crystal; case; method; remark; result
free-standing (001) slab of monoclinic (P21/c) Hf0.5Zr0.5O2 with 6 cation layers; Hf and Zr in alternate planes, at +1.5% biaxial strain, bare; r²SCAN+rVV10; not checked against measurements; "mean bond length in cation layer 1 (counted from the face with the higher vacuum level) 2.067 Å; mean bond length in cation layer 2 (counted from the face with the higher vacuum level) 2.133 Å; mean bond length in cation layer 3 (counted from the face with the higher vacuum level) 2.141 Å; mean bond length in cation layer 4 (counted from the face with the higher vacuum level) 2.141 Å; mean bond length in cation layer 5 (counted from the face with the higher vacuum level) 2.130 Å; mean bond length in cation layer 6 (counted from the face with the higher vacuum level) 2.067 Å"
unsupported (110) nanosheet comprising 3 cationic layers of c-HfO2 (Fm-3m); bare, held to its symmetry; r²SCAN+rVV10; "not checked against measurements; keeps its phase only while its symmetry is held"; "mean bond length in cation layer 1 (counted from the surface, mean of both faces) 2.119 Å; mean bond length in cation layer 2 (counted from the surface, mean of both faces) 2.193 Å"
substrate-free ZrO2 film 6 cation layers thick, cut parallel to the (110) plane of the tetragonal P42/nmc crystal; indexed on a 3.6 × 3.6 × 5.2 Å cell, with 2 × (O added as a peroxide) on each face per 26 Å² cell; r²SCAN+rVV10; not checked against measurements; "mean bond length in cation layer 1 (counted from the surface, mean of both faces) 2.242 Å; mean bond length in cation layer 2 (counted from the surface, mean of both faces) 2.152 Å; mean bond length in cation layer 3 (counted from the surface, mean of both faces) 2.159 Å"